Simulation summary

When LiGeBr3 (R3c) is calculated with r2SCAN+rVV10, the 4s orbital population per Ge atom (occupied states) is 1.9, the centroid of the occupied Ge 4s PDOS (E$_{VBM}$ = 0) is -6.16 eV, the 4p orbital population per Ge atom (occupied states) is 1.7, the 4p orbital population per Br atom (occupied states) is 5.4 and the centroid of the occupied Br 4p PDOS (E$_{VBM}$ = 0) is -2.35 eV. We ran r2SCAN on PbYCuO$_{3}$ (Cmcm) and found that its 3d orbital population per Cu atom (occupied states) is 9.5, its centroid of the occupied Cu 3d PDOS (E$_{VBM}$ = 0) is -1.52 eV, its 2p orbital population per O atom (occupied states) is 5.0 and its centroid of the occupied O 2p PDOS (E$_{VBM}$ = 0) is -3.09 eV. When Li2SbBr6 (Pnnm) is calculated with r2SCAN+rVV10, the 5s orbital population per Sb atom (occupied states) is 1.7, the occupied Sb 5s band centre relative to E$_{F}$ is -8.95 eV, the 5p orbital population per Sb atom (occupied states) is 2.2, the 4p orbital population per Br atom (occupied states) is 5.4 and the occupied Br 4p band centre relative to E$_{F}$ is -2.35 eV. When Cs$_{3}$Pb$_{2}$NpSe$_{6}$ (C2/m) is calculated with r2SCAN+rVV10, the 5p orbital population per Cs atom (occupied states) is 6.0, the occupied Cs 5p band centre relative to E$_{F}$ is -8.50 eV, the 6s orbital population per Pb atom (occupied states) is 1.9, the occupied Pb 6s band centre relative to E$_{F}$ is -6.83 eV, the 6p orbital population per Pb atom (occupied states) is 1.6 and the 6d orbital population per Np atom (occupied states) is 2.4. When Cs3Gd(PO4)2 (P21) is calculated with r2SCAN, the 5p orbital population per Cs atom (occupied states) is 5.9, the centroid of the occupied Cs 5p PDOS (E$_{VBM}$ = 0) is -6.58 eV, the 5d orbital population per Gd atom (occupied states) is 1.2, the centroid of the occupied Gd 5d PDOS (E$_{VBM}$ = 0) is -3.30 eV, the 4f orbital population per Gd atom (occupied states) is 7.1 and the centroid of the occupied Gd 4f PDOS (E$_{VBM}$ = 0) is -2.24 eV. When Ba$_{6}$La$_{2}$Ga$_{4}$O$_{15}$ (Cc) is calculated with r2SCAN, the 4s orbital population per Ga atom (occupied states) is 0.5, the centroid of the occupied Ga 4s PDOS (E$_{VBM}$ = 0) is -4.95 eV, the 4p orbital population per Ga atom (occupied states) is 0.8, the centroid of the occupied Ga 4p PDOS (E$_{VBM}$ = 0) is -2.75 eV, the 2p orbital population per O atom (occupied states) is 5.1 and the centroid of the occupied O 2p PDOS (E$_{VBM}$ = 0) is -1.49 eV. When Sr$_{2}$Au$_{4}$Ga$_{3}$Bi (P-4m2) is calculated with r2SCAN, the 5d orbital population per Au atom (occupied states) is 9.6, the occupied Au 5d band centre relative to E$_{F}$ is -4.94 eV, the 4s orbital population per Ga atom (occupied states) is 1.5, the occupied Ga 4s band centre relative to E$_{F}$ is -6.26 eV, the 4p orbital population per Ga atom (occupied states) is 2.5 and the occupied Ga 4p band centre relative to E$_{F}$ is -2.99 eV. We ran r2SCAN+rVV10 on C$_{10}$H$_{10}$N$_{4}$O$_{6}$Zn (P2$_{1}$/c) and found that its 3d orbital population per Zn atom (occupied states) is 10, its centroid of the occupied Zn 3d PDOS (E$_{VBM}$ = 0) is -4.03 eV, its 2p orbital population per C atom (occupied states) is 2.6, its centroid of the occupied C 2p PDOS (E$_{VBM}$ = 0) is -5.41 eV, its 2p orbital population per O atom (occupied states) is 4.8 and its centroid of the occupied O 2p PDOS (E$_{VBM}$ = 0) is -3.40 eV. We ran r2SCAN on Ti$_{2}$Fe$_{3}$Ge (P6$_{3}$/mmc) and found that its 4p orbital population per Ge atom (occupied states) is 3.4 and its occupied Ge 4p band centre relative to E$_{F}$ is -4.09 eV. When Y4PdPt3 (Pmm2) is calculated with r2SCAN, the 4d orbital population per Y atom (occupied states) is 1.9, the occupied Y 4d band centre relative to E$_{F}$ is -2.61 eV, the 4d orbital population per Pd atom (occupied states) is 9.3, the occupied Pd 4d band centre relative to E$_{F}$ is -3.35 eV, the 5d orbital population per Pt atom (occupied states) is 9.0 and the occupied Pt 5d band centre relative to E$_{F}$ is -3.43 eV. When TiCuAs$_{2}$ (P4/nmm) is calculated with r2SCAN, the 3d orbital population per Ti atom (occupied states) is 3.0, the occupied Ti 3d band centre relative to E$_{F}$ is -2.57 eV, the 3d orbital population per Cu atom (occupied states) is 9.7, the occupied Cu 3d band centre relative to E$_{F}$ is -3.69 eV, the 4s orbital population per As atom (occupied states) is 1.7 and the occupied As 4s band centre relative to E$_{F}$ is -11.90 eV. When La$_{6}$Mg$_{5}$Al (Cmmm) is calculated with r2SCAN, the 5d orbital population per La atom (occupied states) is 2.7, the occupied La 5d band centre relative to E$_{F}$ is -1.19 eV, the 4f orbital population per La atom (occupied states) is 0.1, the occupied La 4f band centre relative to E$_{F}$ is -0.69 eV, the 3p orbital population per Al atom (occupied states) is 2.2 and the occupied Al 3p band centre relative to E$_{F}$ is -1.35 eV. We ran r2SCAN on Y$_{2}$Ta$_{4}$In$_{3}$C$_{3}$ (C2/c) and found that its 5p orbital population per In atom (occupied states) is 2.4, its occupied In 5p band centre relative to E$_{F}$ is -3.30 eV, its 2p orbital population per C atom (occupied states) is 3.3 and its occupied C 2p band centre relative to E$_{F}$ is -4.28 eV. When FeCoAs$_{6}$ (C2/m) is calculated with r2SCAN, the 4p orbital population per As atom (occupied states) is 3.4 and the occupied As 4p band centre relative to E$_{F}$ is -3.49 eV. When LaNb$_{2}$N$_{4}$ (Cmcm) is calculated with r2SCAN, the 2p orbital population per N atom (occupied states) is 4.0 and the occupied N 2p band centre relative to E$_{F}$ is -3.96 eV. We ran r2SCAN on BaPd$_{2}$O$_{3}$ (I4$_{1}$/amd) and found that its 5p orbital population per Ba atom (occupied states) is 5.9, its centroid of the occupied Ba 5p PDOS (E$_{VBM}$ = 0) is -12.08 eV, its 4d orbital population per Pd atom (occupied states) is 8.6, its centroid of the occupied Pd 4d PDOS (E$_{VBM}$ = 0) is -2.41 eV, its 2p orbital population per O atom (occupied states) is 5.0 and its centroid of the occupied O 2p PDOS (E$_{VBM}$ = 0) is -3.66 eV. We ran r2SCAN+rVV10 on K$_{3}$NaU$_{3}$S$_{8}$ (R-3m) and found that its 3p orbital population per K atom (occupied states) is 6.0, its centroid of the occupied K 3p PDOS (E$_{VBM}$ = 0) is -14.28 eV, its 6d orbital population per U atom (occupied states) is 2.4, its 5f orbital population per U atom (occupied states) is 2.9, its centroid of the occupied U 5f PDOS (E$_{VBM}$ = 0) is -0.97 eV and its 3p orbital population per S atom (occupied states) is 4.7. We ran r2SCAN on ZrTiIr$_{2}$ (Cmcm) and found that its 4d orbital population per Zr atom (occupied states) is 3.0, its occupied Zr 4d band centre relative to E$_{F}$ is -2.93 eV, its 3d orbital population per Ti atom (occupied states) is 2.8, its occupied Ti 3d band centre relative to E$_{F}$ is -3.33 eV, its 5d orbital population per Ir atom (occupied states) is 8.0 and its occupied Ir 5d band centre relative to E$_{F}$ is -3.58 eV. We ran r2SCAN on ZrMnNi (Imma) and found that its 4d orbital population per Zr atom (occupied states) is 3.2, its occupied Zr 4d band centre relative to E$_{F}$ is -2.21 eV, its 3d orbital population per Mn atom (occupied states) is 5.7, its occupied Mn 3d band centre relative to E$_{F}$ is -2.73 eV, its 3d orbital population per Ni atom (occupied states) is 8.8 and its occupied Ni 3d band centre relative to E$_{F}$ is -2.39 eV. We ran r2SCAN on La$_{2}$Ag$_{2}$Sn$_{3}$ (Cmcm) and found that its 5s orbital population per Sn atom (occupied states) is 1.4, its occupied Sn 5s band centre relative to E$_{F}$ is -7.78 eV, its 5p orbital population per Sn atom (occupied states) is 3.0 and its occupied Sn 5p band centre relative to E$_{F}$ is -2.65 eV. When FePd$_{9}$Ga$_{2}$ (P4/mmm) is calculated with r2SCAN, the 4p orbital population per Ga atom (occupied states) is 2.0 and the occupied Ga 4p band centre relative to E$_{F}$ is -3.85 eV. We ran r2SCAN on BaInGa3 (I4mm) and found that its 4s orbital population per Ga atom (occupied states) is 1.2, its occupied Ga 4s band centre relative to E$_{F}$ is -6.22 eV, its 4p orbital population per Ga atom (occupied states) is 2.2 and its occupied Ga 4p band centre relative to E$_{F}$ is -3.11 eV. We ran r2SCAN on Sr$_{2}$InSbO$_{6}$ (C2/m) and found that its 5p orbital population per Sb atom (occupied states) is 1.1, its centroid of the occupied Sb 5p PDOS (E$_{VBM}$ = 0) is -4.17 eV, its 2p orbital population per O atom (occupied states) is 5.1 and its centroid of the occupied O 2p PDOS (E$_{VBM}$ = 0) is -1.68 eV. We ran r2SCAN+rVV10 on C15H15N3O2 (P-1) and found that its 2p orbital population per C atom (occupied states) is 2.7, its centroid of the occupied C 2p PDOS (E$_{VBM}$ = 0) is -5.56 eV, its 1s orbital population per H atom (occupied states) is 0.6, its centroid of the occupied H 1s PDOS (E$_{VBM}$ = 0) is -6.24 eV, its 2p orbital population per O atom (occupied states) is 4.7 and its centroid of the occupied O 2p PDOS (E$_{VBM}$ = 0) is -4.56 eV. We ran r2SCAN on In$_{2}$Si$_{2}$O$_{7}$ (C2/m) and found that its 2p orbital population per O atom (occupied states) is 5.1 and its centroid of the occupied O 2p PDOS (E$_{VBM}$ = 0) is -2.33 eV. We ran r2SCAN+rVV10 on Sn$_{4}$SbAsSe$_{2}$ (P2/m) and found that its 5s orbital population per Sn atom (occupied states) is 1.7, its occupied Sn 5s band centre relative to E$_{F}$ is -6.39 eV, its 5p orbital population per Sn atom (occupied states) is 2.0, its 5s orbital population per Sb atom (occupied states) is 1.6, its occupied Sb 5s band centre relative to E$_{F}$ is -9.38 eV and its 5p orbital population per Sb atom (occupied states) is 3.5. We ran r2SCAN+rVV10 on C$_{12}$H$_{20}$N$_{14}$Ni (P-1) and found that its 3d orbital population per Ni atom (occupied states) is 8.3, its centroid of the occupied Ni 3d PDOS (E$_{VBM}$ = 0) is -1.62 eV, its 2p orbital population per C atom (occupied states) is 2.6, its centroid of the occupied C 2p PDOS (E$_{VBM}$ = 0) is -6.31 eV, its 2p orbital population per N atom (occupied states) is 3.5 and its centroid of the occupied N 2p PDOS (E$_{VBM}$ = 0) is -4.92 eV. When Nb$_{4}$C$_{3}$As (P6$_{3}$/mmc) is calculated with r2SCAN, the 4d orbital population per Nb atom (occupied states) is 4.0, the 2p orbital population per C atom (occupied states) is 3.2, the occupied C 2p band centre relative to E$_{F}$ is -4.57 eV, the 4s orbital population per As atom (occupied states) is 1.5, the occupied As 4s band centre relative to E$_{F}$ is -12.01 eV and the 4p orbital population per As atom (occupied states) is 3.5. We ran r2SCAN on Ba$_{2}$PdSi (Amm2) and found that its 5p orbital population per Ba atom (occupied states) is 6.0, its occupied Ba 5p band centre relative to E$_{F}$ is -14.16 eV, its 4d orbital population per Pd atom (occupied states) is 9.5, its occupied Pd 4d band centre relative to E$_{F}$ is -3.05 eV, its 3p orbital population per Si atom (occupied states) is 3.8 and its occupied Si 3p band centre relative to E$_{F}$ is -1.71 eV. We ran r2SCAN on Pa$_{3}$Ni$_{4}$Si$_{4}$ (Immm) and found that its 3p orbital population per Si atom (occupied states) is 2.8 and its occupied Si 3p band centre relative to E$_{F}$ is -3.41 eV. When CsSnBrF$_{2}$ (Cm) is calculated with r2SCAN+rVV10, the 5p orbital population per Cs atom (occupied states) is 6.0, the centroid of the occupied Cs 5p PDOS (E$_{VBM}$ = 0) is -6.70 eV, the 5s orbital population per Sn atom (occupied states) is 1.7, the centroid of the occupied Sn 5s PDOS (E$_{VBM}$ = 0) is -3.35 eV, the 5p orbital population per Sn atom (occupied states) is 1.0 and the centroid of the occupied Sn 5p PDOS (E$_{VBM}$ = 0) is -2.66 eV. When Ni$_{2}$Rh$_{2}$AsP (P4mm) is calculated with r2SCAN, the 3d orbital population per Ni atom (occupied states) is 8.9, the occupied Ni 3d band centre relative to E$_{F}$ is -2.52 eV, the 4d orbital population per Rh atom (occupied states) is 8.3, the occupied Rh 4d band centre relative to E$_{F}$ is -2.88 eV, the 4s orbital population per As atom (occupied states) is 1.6 and the occupied As 4s band centre relative to E$_{F}$ is -13.06 eV.